Simulation summary

Task: estimate the HSE06 hybrid DFT result for ordered AlSb₀.₅P₀.₅ in I-42d, No. 122.
Answer: magnetic moment 0.0 μB per atom

Q: What does the study of adsorption in BEEF-vdW (on RPBE's structures) give for Mn₂BaAs₂ (001) in I4/mmm, No. 139?
A: The spread of the adsorption energy of H over BEEF-vdW's ensemble is 0.17 eV, the spread of the adsorption energy of N over BEEF-vdW's ensemble is 0.21 eV and the spread of the adsorption energy of H less that of N over BEEF-vdW's ensemble is 0.17 eV.

Q: What does B3LYP give for Al₂GaP₃ in Cc, No. 9?
A: The volume is 21 Å³ per atom.

Task: estimate the r2SCAN meta-GGA result for HfB (111) in Cmcm, No. 63.
Answer: surface energy 2.6 J/m²

Task: estimate the DD-RSH-CAM result for CaAl2O4 in P21/m.
Answer: calculated band gap 8.8 eV

Task: estimate the r2SCAN meta-GGA result for the (110) surface of TaPt4 in I4/m.
Answer: surface energy 2.2 J/m²

Task: estimate the r2SCAN meta-GGA result for Fe2Ga3 in P-3m1.
Answer: mean energy of a set of vacancies 0.95 eV

Q: What does r2SCAN+rVV10 give for CdMg₂Te₃ in Cmc2₁, No. 36?
A: The volume is 34 Å³ per atom.